Calculated properties

Within DFT-r2SCAN, CaPtGa2O5 in P2/m is found to have a net magnetization of 0.00 Bohr magnetons per atom. Mn₂Co₂Al₄B in P4/mmm, no. 123 was studied in DFT-r2SCAN, where its net magnetization equals 0.51 Bohr magnetons per atom. Within DFT-r2SCAN, ordered Sc₀.₂In₀.₈N in Cmc2₁, no. 36 is found to have a net magnetization of 0.00 Bohr magnetons per atom. CaB₂O₄-I was studied in DFT-r2SCAN, where its net magnetization equals 0.00 Bohr magnetons per atom. Zn2BeO3 in P21/c was studied in DFT-r2SCAN, where its net magnetization equals 0.00 Bohr magnetons per atom. BaSn₂Sb₂ in P6₃/mmc, no. 194 was studied in r2SCAN+rVV10, where its net magnetization equals 0.00 Bohr magnetons per atom. Within DFT-r2SCAN, ordered Sc₀.₅In₀.₅N in P4/mmm, no. 123 is found to have a net magnetization of 0.00 Bohr magnetons per atom. Cd₃Fe₉O₁₆ in Pm, no. 6 was studied in r2SCAN+U, where its net magnetization equals 0.00 Bohr magnetons per atom. RbTiCdAs₂ in Pnma, no. 62 was studied in DFT-r2SCAN, where its net magnetization equals 0.20 Bohr magnetons per atom. Within DFT-r2SCAN, MnCo₂As in I4̄, no. 82 is found to have a net magnetization of 1.57 Bohr magnetons per atom. Within DFT-r2SCAN, Ag₂MgO₂ in R3̄m, no. 166 (remark: the magnetic order is undecided) is found to have a net magnetization of 0.03 Bohr magnetons per atom. Within r2SCAN+U, Li₃NiScVMo₂O₈ in C222, no. 21 is found to have a net magnetization of 0.00 Bohr magnetons per atom. Within r2SCAN+rVV10, NbPdS₃ in P3̄1m, no. 162 is found to have a net magnetization of 0.00 Bohr magnetons per atom. Ti5VCrBi in R3m was studied in DFT-PBEsol, where its net magnetization equals 0.12 Bohr magnetons per atom. BaAlO2(O2) in P-1 was studied in DFT-r2SCAN (remark: the magnetic order is undecided), where its net magnetization equals 0.08 Bohr magnetons per atom. Within r2SCAN+rVV10, Cu3WSe5 in P3 is found to have a net magnetization of 0.00 Bohr magnetons per atom. Within DFT-r2SCAN, Y₄Co₁₉Ir in Immm, no. 71 is found to have a net magnetization of 1.31 Bohr magnetons per atom. LaBiS3 in P21/m was studied in r2SCAN+rVV10, where its net magnetization equals 0.00 Bohr magnetons per atom. Within DFT-r2SCAN, Cu₅AlO₄ in P3̄m1, no. 164 is found to have a net magnetization of 0.00 Bohr magnetons per atom. Within DFT-HSE06, LaMnF₆ in C2/c, no. 15 (remark: the magnetic order is undecided) is found to have a net magnetization of 0.50 Bohr magnetons per atom. Within DFT-HSE06, Be15Al4O21 in Cm is found to have a net magnetization of 0.00 Bohr magnetons per atom. Within DFT-r2SCAN, Sr₂MgAlN₃ in P4₁, no. 76 is found to have a net magnetization of 0.00 Bohr magnetons per atom. Within r2SCAN+rVV10, Ga₄Al₂Te₃S₃ in Cmc2₁, no. 36 is found to have a net magnetization of 0.00 Bohr magnetons per atom. Within DFT-r2SCAN, Mn3Co2Ge5 in C2 (remark: the magnetic order is undecided) is found to have a net magnetization of 0.92 Bohr magnetons per atom. Within r2SCAN+U+rVV10, Cu₃MnTc₄O₁₂ in Im3̄, no. 204 is found to have a net magnetization of 0.00 Bohr magnetons per atom. Within r2SCAN+U, NiVF₄ in P2₁/c, no. 14 is found to have a net magnetization of 0.00 Bohr magnetons per atom. Li₂Cd₄BeSe₆ in I4̄, no. 82 was studied in HSEsol, where its net magnetization equals 0.00 Bohr magnetons per atom. Within r2SCAN+rVV10, NiCoMoS₄ in P3m1, no. 156 is found to have a net magnetization of 0.00 Bohr magnetons per atom. RhOSe in Iba2 was studied in r2SCAN+rVV10, where its net magnetization equals 0.00 Bohr magnetons per atom. Within DFT-r2SCAN, HgZnAs4 in C2 is found to have a net magnetization of 0.00 Bohr magnetons per atom. Within DFT-r2SCAN, CaAl₄As₄S in Pmn2₁, no. 31 is found to have a net magnetization of 0.00 Bohr magnetons per atom. VFe2Ir in P4/mmm was studied in DFT-r2SCAN, where its net magnetization equals 0.92 Bohr magnetons per atom.